Calculated properties

With r2SCAN+rVV10, we obtain for a surface Zr atom (bonded to 6 O, and to Cl of the adsorbate; 1.5 Å below the adsorbate-free surface's top heavy atom; one of 2 alike) beside intact adsorbed MoOCl4 on surface-hydroxylated m-ZrO₂(1̄11) (4.5 OH_br/nm²) (coverage 0.75 per nm²) (remark: a bond of the surface opens) a length of the shortest zirconium–oxygen bond of 2.06 Å, a Zr-O bond length (max) of 2.34 Å and a Zr–Cl bond length to the adsorbate of 2.68 Å.